Relaxed structures from a DFT study of In on P's site near the interface of pseudomorphic In0.5Ga0.5As on InP(001)

They can include metastable forms and reference structures, such as a clean host or a free molecule. Learned potentials proposed many of the starting structures, and made any amorphous part.

A periodic cell (As56Ga24In73P39, charge +2), relaxed in r2SCAN:
192
Lattice="11.8138 0 0 0 11.8138 0 0 0 35.5036" pbc="T T T"
As 4.369 1.561 0.781
As 10.27 1.557 0.785
As 1.523 4.325 0.784
As 7.428 4.325 0.787
As 4.364 7.468 0.789
As 10.271 7.467 0.783
As 1.523 10.228 0.792
As 7.433 10.238 0.78
In 5.9 5.9 2.232
In 11.804 5.898 2.229
In 5.902 11.808 2.23
In 11.807 11.807 2.232
Ga 2.947 2.943 2.262
Ga 8.852 2.943 2.265
Ga 2.946 8.85 2.271
Ga 8.851 8.853 2.262
As 1.597 1.454 3.699
As 7.503 1.453 3.701
As 4.296 4.44 3.696
As 10.203 4.44 3.697
As 1.594 7.358 3.701
As 7.503 7.362 3.698
As 4.298 10.348 3.698
As 10.203 10.347 3.696
In 5.901 2.951 5.153
In 11.809 2.95 5.153
Ga 2.947 5.901 5.179
Ga 8.856 5.904 5.178
In 5.903 8.858 5.154
In 11.807 8.857 5.153
Ga 2.949 11.81 5.178
Ga 8.855 11.808 5.18
As 4.314 1.475 6.621
As 10.222 1.474 6.621
As 1.585 4.427 6.622
As 7.492 4.428 6.621
As 4.314 7.381 6.62
As 10.221 7.381 6.621
As 1.585 10.335 6.621
As 7.492 10.334 6.623
In 5.905 0.002 8.096
In 11.812 0.001 8.097
Ga 2.952 2.954 8.078
Ga 8.858 2.954 8.078
In -0.001 5.908 8.097
In 5.904 5.908 8.096
Ga 2.951 8.86 8.078
Ga 8.86 8.86 8.079
As 1.598 1.486 9.545
As 7.504 1.485 9.545
As 4.31 4.423 9.545
As 10.217 4.423 9.544
As 1.597 7.392 9.545
As 7.505 7.392 9.545
As 4.31 10.33 9.543
As 10.218 10.329 9.545
Ga 2.956 0.004 10.998
Ga 8.863 0.003 10.998
In 0.002 2.958 11.016
In 5.909 2.958 11.017
Ga 2.956 5.911 10.999
Ga 8.862 5.91 10.998
In 0.003 8.864 11.018
In 5.909 8.865 11.015
As 4.322 1.464 12.469
As 10.23 1.464 12.468
As 1.594 4.45 12.469
As 7.5 4.449 12.468
As 4.324 7.372 12.468
As 10.229 7.37 12.469
As 1.595 10.357 12.468
As 7.5 10.356 12.469
Ga 2.959 2.96 13.899
Ga 8.867 2.959 13.896
Ga 2.962 8.868 13.896
Ga 8.865 8.866 13.898
In 0.007 0.007 13.96
In 5.912 0.006 13.961
In 0.004 5.912 13.962
In 5.913 5.914 13.96
As 1.609 1.517 15.393
As 7.517 1.517 15.39
As 4.312 4.405 15.392
As 10.216 4.402 15.393
As 1.613 7.426 15.387
As 7.516 7.422 15.393
As 4.312 10.312 15.395
As 10.22 10.311 15.39
Ga 2.962 0.012 16.814
Ga 8.869 0.008 16.809
Ga 2.961 5.919 16.808
Ga 8.867 5.914 16.814
In 0.007 2.96 16.887
In 5.917 2.963 16.883
In 0.011 8.87 16.881
In 5.916 8.868 16.888
As 4.373 1.393 18.307
As 10.277 1.383 18.308
As 7.454 4.54 18.31
As 1.545 4.551 18.298
As 4.371 7.294 18.306
As 10.287 7.289 18.299
As 1.553 10.448 18.305
As 7.462 10.449 18.304
In 2.964 2.987 19.842
In 8.885 8.873 19.842
In 0.008 0.007 19.903
In 5.922 0.017 19.896
In 8.866 2.961 19.854
In 0.007 5.919 19.907
In 5.91 5.917 19.906
In 2.965 8.875 19.854
P 1.475 1.537 21.34
P 7.4 7.421 21.346
P 7.386 1.513 21.369
P 4.429 4.437 21.377
P 10.349 4.419 21.366
P 1.479 7.42 21.363
P 4.452 10.334 21.354
P 10.366 10.312 21.37
In 2.973 0.05 22.771
In 8.879 0.003 22.797
In -0.001 2.959 22.848
In 5.907 2.977 22.842
In 2.953 5.947 22.834
In 8.857 5.912 22.803
In 5.939 8.882 22.826
In 0.031 8.865 22.871
P 4.433 1.494 24.309
P 10.336 1.473 24.316
P 1.471 4.46 24.34
P 7.385 4.454 24.319
P 4.452 7.425 24.306
P 10.342 7.372 24.332
P 1.514 10.405 24.28
P 7.409 10.359 24.309
In 0.034 0.024 25.773
In 5.956 0.054 25.76
In 2.939 2.945 25.783
In 8.814 2.915 25.764
In 11.612 5.72 25.825
In 5.911 5.943 25.78
In 8.839 8.842 25.78
In 3.115 9.072 25.767
In 1.549 7.389 27.195
P 10.33 10.352 27.241
P 1.477 1.482 27.288
P 7.384 1.482 27.29
P 10.221 4.312 27.341
P 4.44 4.425 27.259
P 7.379 7.386 27.288
P 4.546 10.454 27.302
In 2.972 0.024 28.75
In 8.834 0.005 28.791
In 5.91 2.934 28.794
In 11.792 2.904 28.777
In 8.807 5.883 28.769
In 5.917 8.871 28.754
In 3.092 5.671 29.003
In 11.553 9.061 29.017
P 4.418 1.481 30.268
P 10.322 1.455 30.269
P 1.434 4.34 30.321
P 7.368 4.411 30.271
P 10.28 7.333 30.296
P 4.431 7.406 30.259
P 1.518 10.331 30.253
P 7.389 10.312 30.261
In 5.906 11.803 31.727
In 2.963 2.896 31.827
In 8.85 2.936 31.773
In 0 5.891 31.772
In 5.907 5.885 31.753
In 2.946 8.836 31.798
In 8.818 8.857 31.811
In 11.8 11.81 31.752
P 7.37 1.441 33.219
P 4.423 4.446 33.231
P 10.325 4.435 33.227
P 7.356 7.346 33.245
P 1.465 7.35 33.237
P 10.339 10.341 33.224
P 4.431 10.353 33.215
P 1.462 1.419 33.252
In 5.904 2.94 34.69
In 11.797 2.942 34.697
In 5.888 8.859 34.7
In 11.805 8.85 34.7
In 8.852 11.806 34.74
In 2.947 5.895 34.757
In 8.852 5.887 34.754
In 2.956 11.784 34.761

A periodic cell (As56Ga24In73P39, charge +2), relaxed in HSE06:
192
Lattice="11.8138 0 0 0 11.8138 0 0 0 35.5036" pbc="T T T"
As 4.375 1.562 0.766
As 10.275 1.557 0.768
As 1.523 4.336 0.772
As 7.429 4.335 0.768
As 4.371 7.469 0.776
As 10.276 7.465 0.772
As 1.527 10.244 0.776
As 7.434 10.249 0.766
In 5.905 -0.001 2.223
In 11.809 -0.001 2.225
In 5.905 5.904 2.225
In 11.808 5.902 2.227
Ga 2.95 2.947 2.253
Ga 8.854 2.948 2.252
Ga 2.949 8.857 2.26
Ga 8.853 8.858 2.253
As 1.595 1.459 3.691
As 7.501 1.459 3.692
As 4.304 4.442 3.688
As 10.21 4.44 3.689
As 1.593 7.365 3.693
As 7.501 7.367 3.691
As 10.211 10.349 3.688
As 4.307 10.351 3.69
In 5.903 2.953 5.15
In 11.811 2.952 5.151
Ga 2.951 5.904 5.174
Ga 8.857 5.905 5.174
In 5.904 8.86 5.151
In 11.81 8.859 5.151
Ga 2.951 11.812 5.174
Ga 8.858 11.811 5.173
As 4.32 1.476 6.619
As 10.227 1.474 6.618
As 1.582 4.429 6.619
As 7.489 4.429 6.619
As 4.32 7.382 6.618
As 10.226 7.382 6.619
As 1.582 10.336 6.618
As 7.489 10.336 6.619
In -0.001 0 8.097
In 5.906 0.001 8.096
Ga 2.952 2.954 8.079
Ga 8.859 2.953 8.078
In -0.001 5.907 8.097
In 5.905 5.907 8.097
Ga 2.952 8.86 8.078
Ga 8.859 8.86 8.079
As 1.591 1.485 9.547
As 7.498 1.485 9.548
As 4.313 4.423 9.548
As 10.221 4.423 9.547
As 1.591 7.392 9.548
As 7.498 7.392 9.547
As 4.314 10.33 9.546
As 10.221 10.329 9.548
Ga 2.954 0.002 11.002
Ga 8.861 0.002 11.003
In 0 2.955 11.02
In 5.907 2.956 11.021
Ga 2.953 5.909 11.003
Ga 8.861 5.908 11.002
In 0.001 8.862 11.022
In 5.908 8.863 11.019
As 4.323 1.464 12.476
As 10.23 1.464 12.476
As 1.585 4.447 12.476
As 7.492 4.447 12.476
As 4.324 7.372 12.475
As 10.229 7.37 12.476
As 1.586 10.355 12.476
As 7.492 10.354 12.476
Ga 2.955 2.957 13.908
Ga 8.862 2.957 13.907
Ga 2.957 8.866 13.906
Ga 8.862 8.863 13.908
In 0.003 0.004 13.966
In 5.909 0.003 13.966
In 0 5.909 13.967
In 5.909 5.911 13.966
As 1.6 1.511 15.406
As 7.507 1.511 15.403
As 4.311 4.405 15.403
As 10.216 4.401 15.407
As 1.601 7.42 15.399
As 7.507 7.418 15.406
As 4.313 10.312 15.407
As 10.219 10.31 15.403
Ga 2.958 0.008 16.828
Ga 8.864 0.005 16.825
Ga 2.955 5.915 16.821
Ga 8.861 5.91 16.828
In 0.001 2.955 16.897
In 5.91 2.959 16.891
In 0.006 8.865 16.89
In 5.912 8.866 16.896
As 4.372 1.393 18.326
As 10.276 1.382 18.328
As 1.539 4.537 18.318
As 7.445 4.529 18.327
As 4.368 7.295 18.321
As 10.283 7.291 18.318
As 1.545 10.436 18.322
As 7.455 10.439 18.325
In 5.916 0.012 19.908
In 2.959 2.976 19.858
In 8.859 2.955 19.864
In 0.002 5.91 19.913
In 5.901 5.912 19.911
In 2.961 8.869 19.865
In 8.88 8.867 19.858
In 0.004 11.811 19.911
P 1.474 1.514 21.356
P 7.381 1.504 21.382
P 4.422 4.433 21.389
P 10.343 4.412 21.374
P 1.475 7.411 21.373
P 7.389 7.411 21.355
P 4.445 10.327 21.369
P 10.364 10.305 21.388
In 2.967 0.032 22.786
In 11.809 2.946 22.84
In 5.901 2.97 22.842
In 2.941 5.936 22.835
In 8.849 5.905 22.799
In 5.936 8.877 22.827
In 8.875 11.81 22.802
In 0.026 8.851 22.873
P 4.428 1.488 24.316
P 10.336 1.463 24.319
P 1.46 4.443 24.336
P 7.381 4.444 24.319
P 4.448 7.413 24.315
P 10.332 7.357 24.332
P 1.516 10.372 24.312
P 7.406 10.35 24.317
In 0.036 0.021 25.772
In 5.962 0.057 25.754
In 2.924 2.936 25.774
In 8.81 2.905 25.756
In 11.574 5.672 25.806
In 5.926 5.944 25.773
In 8.84 8.833 25.774
In 3.196 9.107 25.771
In 1.496 7.406 27.069
P 4.444 4.42 27.238
P 10.328 10.35 27.238
P 1.476 1.478 27.288
P 7.384 1.48 27.287
P 10.201 4.294 27.348
P 7.382 7.385 27.288
P 4.569 10.476 27.332
In 2.971 0.039 28.758
In 8.837 0.015 28.786
In 5.921 2.931 28.786
In 11.791 2.901 28.765
In 8.806 5.885 28.766
In 5.944 8.879 28.757
In 3.225 5.603 29.073
In 11.509 9.132 29.073
P 4.419 1.495 30.265
P 10.326 1.462 30.266
P 1.429 4.376 30.286
P 7.366 4.418 30.267
P 10.284 7.338 30.287
P 4.442 7.431 30.262
P 1.522 10.348 30.262
P 7.399 10.325 30.264
In 5.907 0 31.725
In 11.802 0.014 31.761
In 2.958 2.917 31.811
In 8.85 2.944 31.765
In 0.003 5.911 31.774
In 5.92 5.896 31.761
In 2.938 8.846 31.807
In 8.822 8.865 31.81
P 1.465 1.443 33.239
P 7.372 1.451 33.208
P 10.33 4.441 33.209
P 4.422 4.453 33.218
P 1.467 7.358 33.237
P 7.364 7.357 33.24
P 10.343 10.346 33.217
P 4.434 10.358 33.205
In 8.853 -0.001 34.728
In 5.905 2.947 34.679
In 11.798 2.954 34.692
In 8.86 5.893 34.742
In 5.89 8.867 34.695
In 11.805 8.86 34.701
In 2.959 11.798 34.745
In 2.952 5.899 34.751

A periodic cell (As56Ga24In73P39, charge +1, net moment 3 μB), relaxed in HSE06:
192
Lattice="11.8138 0 0 0 11.8138 0 0 0 35.5036" pbc="T T T"
As 4.38 1.565 0.769
As 10.28 1.565 0.769
As 1.533 4.348 0.773
As 7.437 4.339 0.769
As 4.371 7.469 0.773
As 10.289 7.475 0.773
As 1.527 10.243 0.773
As 7.437 10.253 0.769
In 5.908 0.002 2.218
In 11.812 0.001 2.214
Ga 2.955 2.953 2.246
Ga 8.859 2.952 2.248
In 0.003 5.91 2.22
In 5.908 5.906 2.214
Ga 8.86 8.863 2.245
Ga 2.95 8.857 2.251
As 1.598 1.461 3.687
As 7.505 1.462 3.693
As 4.31 4.446 3.689
As 10.216 4.446 3.688
As 1.598 7.368 3.697
As 7.505 7.368 3.687
As 4.309 10.352 3.688
As 10.216 10.354 3.689
In 0 2.954 5.142
In 5.907 2.954 5.145
In 5.907 8.86 5.142
In 11.812 8.863 5.146
Ga 2.954 0 5.167
Ga 8.861 0 5.17
Ga 2.955 5.906 5.171
Ga 8.861 5.907 5.167
As 4.322 1.477 6.618
As 10.23 1.478 6.618
As 1.585 4.429 6.618
As 7.492 4.431 6.618
As 4.324 7.384 6.619
As 10.229 7.384 6.618
As 1.585 10.338 6.618
As 7.491 10.336 6.618
In 0 0.001 8.093
In 5.907 0 8.092
Ga 2.954 2.953 8.076
Ga 8.861 2.954 8.075
In 0 5.907 8.092
In 5.908 5.907 8.093
Ga 2.954 8.861 8.076
Ga 8.86 8.861 8.076
As 1.593 1.484 9.547
As 7.499 1.484 9.547
As 4.315 4.423 9.547
As 10.222 4.423 9.547
As 1.593 7.391 9.547
As 7.5 7.391 9.547
As 4.315 10.33 9.547
As 10.222 10.33 9.547
Ga 2.954 0.001 11.002
Ga 8.861 0 11.002
In 0 2.953 11.019
In 5.907 2.954 11.019
Ga 2.954 5.907 11.002
Ga 8.861 5.907 11.002
In 0 8.861 11.019
In 5.908 8.861 11.019
As 4.322 1.462 12.476
As 10.23 1.462 12.476
As 1.585 4.445 12.476
As 7.492 4.446 12.476
As 4.323 7.369 12.476
As 10.229 7.369 12.476
As 1.585 10.353 12.476
As 7.492 10.352 12.476
Ga 2.953 2.954 13.91
Ga 8.861 2.954 13.908
Ga 2.955 8.862 13.907
Ga 8.86 8.861 13.91
In 0.001 0 13.969
In 5.907 0 13.967
In 5.907 5.908 13.968
In 11.812 5.905 13.966
As 1.598 1.508 15.406
As 7.505 1.508 15.402
As 4.309 4.4 15.405
As 10.216 4.399 15.406
As 1.598 7.414 15.398
As 7.505 7.414 15.406
As 4.31 10.307 15.406
As 10.216 10.307 15.405
Ga 2.955 0.002 16.831
Ga 8.859 0.002 16.829
Ga 2.951 5.91 16.825
Ga 8.859 5.906 16.832
In -0.001 2.953 16.9
In 5.908 2.953 16.896
In 0.003 8.858 16.893
In 5.908 8.862 16.9
As 4.371 1.382 18.325
As 10.271 1.381 18.325
As 1.538 4.531 18.321
As 7.446 4.523 18.325
As 4.362 7.29 18.321
As 10.279 7.287 18.321
As 1.541 10.429 18.321
As 7.447 10.437 18.325
In 5.911 0.005 19.923
In 8.856 2.949 19.876
In 2.959 2.965 19.861
In 5.896 5.902 19.909
In 11.81 5.904 19.92
In 2.956 8.864 19.873
In 8.871 8.866 19.862
In 11.808 11.803 19.909
P 1.47 1.5 21.345
P 7.376 7.406 21.345
P 7.377 1.498 21.388
P 4.436 4.408 21.38
P 10.339 4.407 21.378
P 1.47 7.405 21.374
P 4.438 10.319 21.378
P 10.342 10.316 21.381
In 2.962 0.033 22.799
In 8.861 -0.001 22.835
In 11.804 2.922 22.839
In 2.949 5.911 22.817
In 8.827 5.898 22.799
In 5.938 8.87 22.839
In 5.905 2.955 22.873
In 0.004 8.856 22.856
P 4.424 1.471 24.334
P 10.331 1.468 24.335
P 1.496 4.396 24.295
P 7.387 4.438 24.334
P 4.467 7.362 24.294
P 10.287 7.391 24.293
P 7.39 10.345 24.334
P 1.467 10.389 24.293
In 11.647 5.742 25.642
In 3.12 9.029 25.64
In 0.002 0.016 25.818
In 5.926 0.02 25.805
In 2.951 2.938 25.817
In 8.84 2.935 25.804
In 5.922 5.909 25.818
In 8.844 8.859 25.817
P 1.475 1.477 27.298
P 7.382 1.477 27.295
P 4.471 4.391 27.282
P 10.304 4.396 27.309
In 1.478 7.383 27.304
P 7.382 7.384 27.298
P 4.465 10.372 27.309
P 10.299 10.376 27.282
In 2.95 0.012 28.78
In 8.837 0.023 28.8
In 0.002 2.942 28.779
In 5.929 2.93 28.799
In 8.849 5.91 28.78
In 5.918 8.858 28.779
In 11.648 9.025 28.948
In 3.119 5.74 28.951
P 4.424 1.48 30.261
P 10.332 1.489 30.26
P 1.469 4.379 30.302
P 7.393 4.423 30.26
P 4.467 7.403 30.3
P 10.288 7.378 30.301
P 7.384 10.33 30.261
P 1.494 10.372 30.3
In 0.004 5.911 31.741
In 5.904 11.812 31.728
In 11.805 0.034 31.759
In 2.961 2.919 31.799
In 8.863 2.956 31.766
In 5.94 5.899 31.76
In 2.949 8.857 31.78
In 8.825 8.868 31.798
P 7.378 1.456 33.208
P 4.438 4.448 33.216
P 10.342 4.453 33.217
P 1.471 7.363 33.221
P 4.435 10.359 33.217
P 10.338 10.362 33.216
P 1.47 1.454 33.253
P 7.377 7.362 33.253
In 8.856 0.005 34.723
In 5.911 2.95 34.675
In 11.809 2.965 34.69
In 2.957 5.904 34.725
In 8.871 5.902 34.739
In 5.895 8.866 34.69
In 11.81 8.864 34.675
In 2.958 11.803 34.74

A periodic cell (As56Ga24In73P39, charge +1, net moment 1 μB), relaxed in HSE06:
192
Lattice="11.8138 0 0 0 11.8138 0 0 0 35.5036" pbc="T T T"
As 10.283 1.548 0.768
As 4.385 1.552 0.769
As 1.533 4.327 0.768
As 7.439 4.324 0.772
As 4.378 7.459 0.771
As 10.293 7.459 0.775
As 1.533 10.227 0.778
As 7.445 10.24 0.766
Ga 2.959 2.94 2.246
Ga 8.863 2.938 2.25
In 0.009 5.894 2.222
In 5.912 5.895 2.217
Ga 8.864 8.85 2.247
In 0.004 11.803 2.217
In 5.915 11.803 2.218
Ga 2.957 8.844 2.256
As 1.602 1.452 3.688
As 7.508 1.451 3.693
As 4.312 4.436 3.688
As 10.219 4.434 3.688
As 1.602 7.355 3.696
As 7.508 7.359 3.688
As 4.314 10.343 3.688
As 10.219 10.343 3.689
In 0.004 2.945 5.146
In 5.91 2.946 5.146
In 0.003 8.853 5.147
In 5.911 8.852 5.146
Ga 2.959 5.897 5.173
Ga 8.864 5.899 5.169
Ga 2.958 11.806 5.169
Ga 8.865 11.805 5.172
As 4.325 1.472 6.618
As 10.232 1.471 6.619
As 1.587 4.423 6.619
As 7.494 4.425 6.617
As 4.326 7.378 6.619
As 10.231 7.378 6.618
As 1.587 10.332 6.617
As 7.494 10.331 6.619
Ga 2.957 2.95 8.078
Ga 8.863 2.95 8.077
In 0.004 5.903 8.095
In 5.911 5.903 8.095
Ga 2.957 8.857 8.077
Ga 8.864 8.857 8.078
In 0.004 11.81 8.095
In 5.911 11.81 8.094
As 1.594 1.483 9.547
As 7.501 1.483 9.547
As 4.316 4.422 9.547
As 10.223 4.421 9.547
As 1.594 7.39 9.547
As 7.501 7.39 9.547
As 4.317 10.329 9.547
As 10.223 10.328 9.547
Ga 2.956 0.002 11.002
Ga 8.863 0.001 11.004
In 0.002 2.954 11.021
In 5.909 2.954 11.021
Ga 2.955 5.908 11.004
Ga 8.862 5.908 11.003
In 0.003 8.861 11.022
In 5.91 8.861 11.02
As 4.322 1.466 12.476
As 10.23 1.465 12.476
As 1.584 4.449 12.476
As 7.491 4.45 12.476
As 4.324 7.373 12.475
As 10.228 7.372 12.476
As 1.585 10.358 12.475
As 7.492 10.355 12.476
Ga 2.954 2.96 13.911
Ga 8.861 2.959 13.909
Ga 2.956 8.869 13.908
Ga 8.861 8.865 13.911
In 0.002 0.006 13.97
In 5.907 0.005 13.969
In 5.908 5.913 13.97
In 11.812 5.911 13.969
As 1.597 1.516 15.407
As 7.503 1.516 15.401
As 4.307 4.409 15.404
As 10.213 4.406 15.406
As 1.595 7.426 15.395
As 7.503 7.422 15.407
As 4.309 10.316 15.406
As 10.216 10.314 15.404
Ga 2.955 0.012 16.834
Ga 8.86 0.011 16.826
Ga 2.948 5.924 16.823
Ga 8.858 5.915 16.834
In 5.907 2.963 16.896
In 11.812 2.962 16.902
In 0.003 8.869 16.897
In 5.907 8.871 16.902
As 4.367 1.399 18.326
As 10.27 1.389 18.324
As 7.44 4.535 18.327
As 1.532 4.551 18.316
As 4.356 7.304 18.319
As 10.279 7.296 18.32
As 1.54 10.442 18.324
As 7.449 10.447 18.322
In 5.912 0.018 19.915
In 11.811 0.007 19.916
In 2.954 2.99 19.859
In 8.855 2.961 19.872
In 5.888 5.918 19.911
In 11.809 5.919 19.927
In 2.953 8.877 19.879
In 8.872 8.875 19.862
P 1.462 1.537 21.342
P 7.369 7.423 21.341
P 7.374 1.513 21.383
P 4.418 4.439 21.387
P 10.332 4.42 21.376
P 1.467 7.42 21.381
P 4.438 10.341 21.371
P 10.352 10.318 21.38
In 8.868 0.006 22.813
In 2.958 0.063 22.781
In 8.819 5.914 22.794
In 5.922 8.88 22.838
In 5.895 2.978 22.856
In 11.807 2.962 22.853
In 2.941 5.941 22.851
In 0.011 8.868 22.881
P 4.418 1.501 24.325
P 10.326 1.477 24.322
P 1.453 4.454 24.338
P 7.369 4.455 24.328
P 4.44 7.425 24.317
P 10.288 7.373 24.295
P 1.502 10.415 24.275
P 7.393 10.362 24.318
In 0.032 0.033 25.774
In 5.941 0.055 25.773
In 8.81 2.924 25.774
In 2.932 2.969 25.796
In 11.591 5.77 25.788
In 5.891 5.938 25.793
In 8.826 8.837 25.776
In 3.086 9.079 25.76
In 1.588 7.309 27.152
P 10.332 10.345 27.235
P 1.476 1.487 27.29
P 7.38 1.482 27.293
P 10.233 4.326 27.323
P 4.427 4.436 27.287
P 7.372 7.385 27.29
P 4.534 10.442 27.304
In 2.977 0.031 28.744
In 8.841 0.009 28.777
In 5.907 2.944 28.784
In 11.8 2.927 28.771
In 8.812 5.878 28.754
In 5.914 8.869 28.761
In 3.074 5.742 29.018
In 11.528 9.109 29.053
P 4.428 1.477 30.265
P 10.338 1.455 30.257
P 1.454 4.333 30.329
P 7.382 4.407 30.268
P 10.295 7.324 30.284
P 4.482 7.4 30.302
P 1.533 10.334 30.257
P 7.403 10.312 30.254
In 0.004 0.003 31.747
In 5.918 11.8 31.716
In 2.969 2.895 31.814
In 8.864 2.932 31.755
In 0.017 5.88 31.761
In 5.94 5.884 31.764
In 2.968 8.83 31.79
In 8.83 8.849 31.797
P 7.383 1.439 33.207
P 4.439 4.436 33.223
P 10.337 4.428 33.216
P 1.476 7.349 33.226
P 10.351 10.337 33.209
P 4.446 10.35 33.211
P 1.477 1.417 33.252
P 7.388 7.342 33.251
In 5.917 2.935 34.676
In 11.811 2.939 34.684
In 2.962 5.889 34.734
In 8.877 5.883 34.745
In 0.002 8.848 34.684
In 5.905 8.854 34.686
In 2.969 11.78 34.747
In 8.864 11.801 34.718

A periodic cell (As56Ga24In73P39, net moment 2 μB), relaxed in HSE06:
192
Lattice="11.8138 0 0 0 11.8138 0 0 0 35.5036" pbc="T T T"
As 4.378 1.562 0.764
As 10.277 1.562 0.766
As 1.53 4.344 0.768
As 7.435 4.334 0.766
As 4.366 7.467 0.77
As 10.286 7.47 0.768
As 1.527 10.237 0.77
As 7.435 10.249 0.764
In 5.907 0 2.209
Ga 8.857 2.949 2.242
Ga 2.953 2.951 2.237
In 0.001 5.907 2.212
In 5.905 5.904 2.205
Ga 2.948 8.854 2.247
Ga 8.858 8.859 2.237
In 11.812 11.812 2.205
As 1.596 1.458 3.684
As 7.503 1.458 3.691
As 4.308 4.444 3.685
As 10.214 4.444 3.686
As 1.595 7.364 3.695
As 7.503 7.365 3.684
As 4.308 10.351 3.686
As 10.214 10.352 3.685
In 0 2.952 5.138
In 5.905 2.953 5.14
In 5.907 8.859 5.138
In 11.811 8.861 5.141
Ga 2.953 -0.001 5.163
Ga 2.954 5.904 5.167
Ga 8.859 5.906 5.163
Ga 8.86 11.812 5.165
As 4.321 1.477 6.616
As 10.229 1.476 6.616
As 1.584 4.427 6.617
As 7.491 4.429 6.616
As 4.323 7.383 6.617
As 10.228 7.383 6.617
As 1.584 10.336 6.616
As 7.491 10.335 6.616
In 0 0 8.092
In 5.907 0 8.091
Ga 2.953 2.953 8.075
Ga 8.861 2.953 8.074
In 0 5.907 8.091
In 5.907 5.907 8.092
Ga 2.954 8.86 8.075
Ga 8.86 8.86 8.075
As 1.592 1.484 9.546
As 7.499 1.484 9.547
As 4.315 4.423 9.547
As 10.222 4.423 9.546
As 1.592 7.391 9.547
As 7.499 7.391 9.546
As 4.315 10.33 9.546
As 10.222 10.329 9.547
Ga 2.955 0.002 11.003
Ga 8.862 0.001 11.004
In 0.001 2.954 11.021
In 5.908 2.955 11.022
Ga 2.954 5.908 11.005
Ga 8.861 5.908 11.004
In 0.001 8.861 11.023
In 5.909 8.862 11.021
As 4.323 1.463 12.477
As 10.231 1.463 12.477
As 1.585 4.446 12.477
As 7.492 4.448 12.477
As 4.325 7.37 12.476
As 10.229 7.369 12.477
As 1.586 10.356 12.476
As 7.493 10.353 12.477
Ga 2.955 2.956 13.915
Ga 8.863 2.956 13.913
Ga 2.958 8.865 13.911
Ga 8.862 8.862 13.916
In 0.003 0.003 13.975
In 5.908 0.002 13.973
In 0 5.907 13.973
In 5.909 5.91 13.975
As 1.599 1.511 15.41
As 7.507 1.511 15.403
As 4.31 4.403 15.406
As 10.217 4.399 15.409
As 1.6 7.419 15.397
As 7.506 7.417 15.41
As 4.312 10.309 15.408
As 10.219 10.308 15.406
Ga 2.957 0.004 16.841
Ga 8.862 0.004 16.834
Ga 2.953 5.915 16.832
Ga 8.863 5.908 16.841
In 0.001 2.956 16.912
In 5.911 2.957 16.903
In 0.007 8.861 16.901
In 5.91 8.865 16.912
As 4.372 1.389 18.327
As 10.274 1.38 18.329
As 1.538 4.541 18.322
As 7.446 4.527 18.329
As 4.362 7.294 18.325
As 10.287 7.287 18.323
As 1.545 10.43 18.326
As 7.454 10.44 18.327
In 5.914 0.008 19.928
In 2.959 2.976 19.872
In 8.86 2.955 19.884
In 0.004 5.912 19.94
In 5.897 5.909 19.923
In 2.956 8.864 19.893
In 8.881 8.867 19.872
In 0.001 11.805 19.924
P 1.472 1.511 21.341
P 7.386 7.411 21.341
P 7.381 1.503 21.386
P 4.427 4.425 21.388
P 10.342 4.41 21.379
P 1.474 7.409 21.392
P 4.445 10.326 21.375
P 10.359 10.307 21.388
In 2.956 0.034 22.804
In 8.842 5.913 22.814
In 5.938 8.866 22.844
In 8.872 11.81 22.831
In 0.003 2.938 22.853
In 5.902 2.967 22.869
In 2.95 5.924 22.867
In 0.017 8.858 22.905
P 4.427 1.481 24.323
P 10.335 1.467 24.326
P 1.464 4.417 24.32
P 7.386 4.443 24.326
P 4.466 7.408 24.306
P 10.309 7.36 24.319
P 7.399 10.349 24.323
P 1.512 10.388 24.303
In 0.019 0.005 25.798
In 5.944 0.039 25.789
In 2.94 2.949 25.8
In 8.825 2.92 25.79
In 11.669 5.765 25.804
In 5.91 5.927 25.798
In 8.854 8.848 25.8
In 3.088 9 25.787
P 1.476 1.477 27.294
P 7.384 1.479 27.295
P 10.247 4.34 27.319
P 4.465 4.397 27.271
In 1.49 7.399 27.253
P 7.382 7.385 27.294
P 4.522 10.428 27.304
P 10.304 10.372 27.271
In 2.962 0.009 28.764
In 8.84 0.013 28.785
In 5.92 2.934 28.784
In 11.802 2.933 28.771
In 8.839 5.896 28.771
In 5.915 8.87 28.763
In 3.078 5.749 28.916
In 11.656 8.986 28.915
P 4.42 1.485 30.263
P 10.329 1.474 30.265
P 1.462 4.366 30.3
P 7.379 4.42 30.265
P 4.459 7.398 30.28
P 10.276 7.371 30.299
P 7.39 10.325 30.263
P 1.49 10.364 30.28
In 11.81 0.018 31.745
In 5.925 5.903 31.745
In 11.812 5.905 31.722
In 5.903 11.81 31.713
In 2.952 2.917 31.791
In 8.858 2.951 31.752
In 2.947 8.854 31.753
In 8.824 8.859 31.791
P 7.375 1.452 33.207
P 4.432 4.447 33.215
P 10.339 4.448 33.212
P 1.469 7.359 33.21
P 4.432 10.354 33.208
P 10.339 10.354 33.215
P 1.466 1.445 33.252
P 7.368 7.357 33.252
In 8.856 0 34.712
In 5.907 2.948 34.664
In 11.805 2.96 34.678
In 2.951 5.903 34.713
In 8.867 5.898 34.727
In 5.89 8.864 34.679
In 11.811 8.857 34.664
In 2.957 11.796 34.728
